Computed values

optB88-vdW//r2SCAN+rVV10 run on a-SiO2 (4.1 OH/nm²), reaction O-[C3H9Si]* + Co(iPr-amd)2 → O-Co(iPr-amd)* + [C3H9Si]iPr-amd (Co(iPr-amd)2 = bis(N,N'-diisopropylacetamidinato)cobalt) at a full inhibitor layer of (dimethylamino)trimethylsilane (bound by SiMe3(NMe2) + H* → SiC3H9* + C2H7N; 2.8 per nm²), less one molecule per cell,, supercell area of 1.45 nm² (remark: not checked against measurements; one patch of a glass that a learned potential made; the slab has a lower form) finished: ΔE_rxn (separated reactants → adsorbed products) = 1.49 eV
r2SCAN+rVV10 run on bare TiN(100), reaction Mo(CO)6 → Mo(CO)5* + CO*, 1.16 nm² cell (remark: not checked against measurements) finished: energy change from isolated reactants to adsorbed products, surface annealed = -2.49 eV
r2SCAN+rVV10 run on bare (110) face of tungsten, reaction Hf(MeCp)2Me(OMe) → C14H19HfO* + H* (by C-H scission; Hf(MeCp)2Me(OMe) = methoxo(methyl)bis(methylcyclopentadienyl)hafnium) at a full inhibitor layer of butanethiol (bound by BuSH → C4H9S* + ½ H2; 6.1 per nm²), less one molecule per cell,, supercell area of 1.48 nm² (remark: not checked against measurements; the reference layer relaxed to a lower form) finished: ΔE_rxn (separated reactants → adsorbed products) = 1.03 eV
r2SCAN+rVV10 run on bare Cu(111), reaction [C4H3S]* + Ru(tmm)(CO)3 → [C4H3S]Ru(tmm)(CO)2* + CO (Ru(tmm)(CO)3 = tricarbonyl(trimethylenemethane)ruthenium) at a full inhibitor layer of thiophene (bound by thiophene → C4H3S* + ½ H2; 4.7 per nm²), 1.48 nm² cell (remark: not checked against measurements; other bonds change too) finished: reaction energy from the separated reactants to the separated products = 1.54 eV
r2SCAN+rVV10 run on Si(100)-2×1 fully covered by H–Si–Si–NH2 dimers with the same orientation along the row, reaction Si-H* + MoOCl4 → Si-Cl* + MoHOCl3, supercell area of 1.18 nm² (remark: not checked against measurements) finished: ΔE_rxn (separated reactants → adsorbed products) = -0.93 eV, reaction energy from the separated reactants to the separated products = -0.33 eV, desorption energy E_des of the gas-phase product = 0.60 eV
HSE06-D3(BJ)//r2SCAN+rVV10 run on OH-terminated a-MoO3 (4.1 OH/nm²) as a model for molybdenum native oxide, reaction O-[C4H12NSi]* + Hf(NMe2)4 → O-Hf(NMe2)3* + [C4H12NSi]NMe2 (Hf(NMe2)4 = tetrakis(dimethylamido)hafnium) at a full inhibitor layer of bis(dimethylamino)dimethylsilane (bound by SiMe2(NMe2)2 + H* → SiC4H12N* + C2H7N; 2.0 per nm²), supercell area of 1.46 nm² (remark: not checked against measurements; one patch of a glass that a learned potential made) finished: reaction energy from the separated reactants to the separated products = 0.12 eV
optB88-vdW//r2SCAN+rVV10 run on a-HfO2 (6.7 OH/nm²), reaction O-H* + HfCpCl3 → O-Hf(C5H5)Cl2* + HCl (HfCpCl3 = trichloro(cyclopentadienyl)hafnium) at a full inhibitor layer of acetic acid (bound by AcOH + OH* → C2H3O2* + H2O; 6.7 per nm²), less one molecule per cell,, supercell area of 1.19 nm² (remark: not checked against measurements; a surface atom is drawn up, over an unknown barrier; one patch of a glass that a learned potential made) finished: ΔE_rxn (separated reactants → adsorbed products) = 0.50 eV, reaction energy from the separated reactants to the separated products = 0.88 eV
rev-vdW-DF2//r2SCAN+rVV10 run on bare (0001) face of ruthenium, reaction Al(iBu)3 → Al(iBu)2* + iBu* (Al(iBu)3 = triisobutylaluminium) at a full inhibitor layer of aniline (bound by aniline → C6H6N* + ½ H2; 1.9 per nm²), less one molecule per cell,, supercell area of 1.57 nm² (remark: not checked against measurements) finished: ΔE_rxn (separated reactants → adsorbed products) = -2.41 eV
optB88-vdW//r2SCAN+rVV10 run on bare cubic TaN(100), distorted, reaction C2H3O2* → CH3* + CO2 at a full inhibitor layer of acetic acid (bound by AcOH → C2H3O2* + ½ H2; 5.2 per nm²), 1.54 nm² cell (remark: r2SCAN+rVV10 missed its lab check on layers' densities and losses; the ideal slab's distortion is peculiar to this cell) finished: E_rxn, adsorbed final state = 2.04 eV
HSE06-D3(BJ)//r2SCAN+rVV10 run on Co native oxide surface model: wurtzite CoO(0001), 5.7 OH/nm², all bridging, reaction RuCpEt(CO)2 → Ru(C5H5)Et(CO)* + CO (RuCpEt(CO)2 = dicarbonyl(cyclopentadienyl)(ethyl)ruthenium), supercell area of 1.40 nm² (remark: not checked against measurements) finished: ΔE_rxn (separated reactants → adsorbed products) = 0.81 eV
r2SCAN+rVV10 run on bare Mo(110), reaction MoO2Cl2 → MoO2Cl2* (between the inhibitors) at a full inhibitor layer of CF3C2H4SH (bound by CF3C2H4SH → C3H4SF3* + ½ H2; 5.9 per nm²), 1.54 nm² cell (remark: not checked against measurements; other bonds change too; the inhibitors move aside, over an unknown barrier) finished: ΔE_rxn (separated reactants → adsorbed products) = -2.46 eV
HSE06-D3(BJ)//r2SCAN+rVV10 run on a-Al2O3 (7.2 OH/nm²), reaction O-[C3H9Si]* + InCp → O-In* + [C3H9Si]C5H5 (InCp = (cyclopentadienyl)indium) at a full inhibitor layer of (dimethylamino)trimethylsilane (bound by SiMe3(NMe2) + H* → SiC3H9* + C2H7N; 2.7 per nm²), supercell area of 1.11 nm² (remark: not checked against measurements; one patch of a glass that a learned potential made; the slab has a lower form) finished: ΔE_rxn (separated reactants → adsorbed products) = 0.92 eV, reaction energy from the separated reactants to the separated products = 1.75 eV
rev-vdW-DF2//r2SCAN+rVV10 run on amorphous WO3 with 4.1 OH per nm² (a model of tungsten's native oxide), reaction Ru(tmm)(CO)3 → Ru(tmm)(CO)2* + CO (Ru(tmm)(CO)3 = tricarbonyl(trimethylenemethane)ruthenium) at a full inhibitor layer of 3-hexyne (bound by hexyne + H* → C6H11*; 2.7 per nm²), 1.46 nm² cell (remark: not checked against measurements; one patch of a glass that a learned potential made) finished: ΔE_rxn (separated reactants → adsorbed products) = 1.54 eV, reaction energy from the separated reactants to the separated products = 1.59 eV
rev-vdW-DF2//r2SCAN+rVV10 run on amorphous Si3N4 with 4.3 NH2 and 4.3 NH per nm², carrying the product of CoCp(CO)2 → Co(C5H5)(CO)* + CO, reaction Co(C5H5)(CO)* + H2 → Co(C5H5)(CO)(H2) (which leaves the surface, with the co-reactant's H-H bond parted), supercell area of 1.16 nm² (remark: not checked against measurements; a structure isn't fully relaxed; its edge-sharing tetrahedra may be unusually reactive; one patch of a glass that a learned potential made; the precursor's own reaction is doubtful; the slab has a lower form) finished: ΔE_rxn (separated reactants → adsorbed products) = -0.14 eV, reaction energy from the separated reactants to the separated products = 0.34 eV, desorption energy E_des of the gas-phase product = 0.48 eV